GeSbS$_3$ (R$\bar{3}$, #148) by r²SCAN+rVV10 → formation enthalpy -0.29 eV per atom